Computed values

Task: estimate the r2SCAN result for Tl2Th2O5 (space group C2/m).
Answer: density 8.47 g/cm³, energy above competing phases 250 meV/atom and cohesive energy 6.13 eV/atom

Q: What does r2SCAN+rVV10 give for tetragonal CsIr₄Al₃Sb (space group P4/nmm, #129)?
A: The density is 10.90 g/cm³, the energy above competing phases is 32 meV/atom, the cohesive energy is 5.81 eV/atom and the states at Fermi level is 0.16 per eV per atom.

Task: estimate the r2SCAN result for a (1 1 1)-oriented cubic Sr₈Al₁₂SnO₂₄ surface (space group Pm3̄m, #221) (remark: may be polar).
Answer: surface energy 1.22 J/m²

Task: estimate the r2SCAN result for tetragonal HfAs₂ (space group P4/nmm, #129).
Answer: magnetic moment 0.00 μB per atom

Q: What does r2SCAN give for a (101̄0)-oriented hexagonal CoPt₂Sn₃ surface (space group P6₃/mmc, #194)?
A: The work function is 4.37 eV.

Q: What does r2SCAN+rVV10 give for orthorhombic Cs₃Pd₄Sn₂ (space group Fmmm, #69)?
A: The formation energy is -0.28 eV per atom.

Q: What does PBEsol give for a (0 0 1)-oriented orthorhombic Y₃GeC surface (space group Pnma, #62)?
A: The surface energy is 1.23 J/m².

Q: What does r2SCAN give for tetragonal NaGd₂Os₅Si₅ (space group P4/nmm, #129)?
A: The formation energy is -0.62 eV per atom.

Q: What does r2SCAN give for the (100) surface of Pb4Zr3TiO12 (space group Pm) (remark: may be polar)?
A: The surface energy is 1.06 J/m².

Task: estimate the r2SCAN result for tetragonal TiCuSi (space group I4/mmm, #139).
Answer: volume 13.7 Å³ per atom

Task: estimate the r2SCAN result for monoclinic KLiMgTe₂ (space group P2₁/c, #14).
Answer: volume 31.6 Å³ per atom

Task: estimate the r2SCAN+rVV10 result for CsAgI2 (space group Pcca).
Answer: shear modulus 5 GPa and Young's modulus 13 GPa

Task: estimate the RPBE result for Na2Pd3P (space group P4332) (remark: +0.43 eV on another face).
Answer: adsorption energy of H less that of OH by RPBE -0.01 eV

Task: estimate the r2SCAN result for the (1-10) surface of Sr16Bi7PdPtSc7O48 (space group P-1) (remark: may be polar).
Answer: surface energy 1.29 J/m²

Q: What does r2SCAN give for a neutral vacant sulfur site in monoclinic Ca₁₀As₂S₇ (space group P2₁/c, #14) (S-rich)?
A: The formation energy is 5.23 eV.

Task: estimate the r2SCAN+rVV10 result for hexagonal Ni₂SbTe₂ (space group P6₃/mmc, #194).
Answer: density 7.88 g/cm³, energy above competing phases -29 meV/atom, cohesive energy 3.81 eV/atom and states at Fermi level 0.43 per eV per atom

Q: What does r2SCAN give for La2AgSbO6 (space group P21/c)?
A: The density is 6.94 g/cm³, the energy above competing phases is 29 meV/atom and the cohesive energy is 5.52 eV/atom.

Task: estimate the r2SCAN+rVV10 result for tetragonal K₂PbTi₂O₆ (space group I4/mmm, #139).
Answer: magnetic moment 0.00 μB per atom

Q: What does r2SCAN give for Bi2Ni2Co6Sn11Te11 (space group P-1)?
A: The bulk modulus is 76 GPa.

Q: What does r2SCAN give for orthorhombic Sc₂Si₃S (space group Cmcm, #63)?
A: The magnetic moment is 0.00 μB per atom.

Q: What does r2SCAN give for a neutral vacant oxygen site in orthorhombic Mn₂GaO₆ (space group Pbcn, #60)?
A: The change of the net moment by a vacancy is 2 μB.

Q: What does PBEsol give for hexagonal CaNi₄B (space group P6/mmm, #191)?
A: The bulk modulus is 155 GPa.

Q: What does HSEsol give for monoclinic Mg₃₁BeSe₃₁S (space group Cm, #8)?
A: The density is 3.30 g/cm³ and the energy above competing phases is 40 meV/atom.

Q: What does G0W0@r2SCAN (with r2SCAN's spin-orbit coupling added) give for monoclinic ZrWMoO₈ (space group P2₁, #4)?
A: The theoretical least direct gap by G0W0 with spin-orbit coupling is 3.18 eV and the theoretical excess of the least direct gap over the band gap by G0W0 with spin-orbit coupling is 0.00 eV.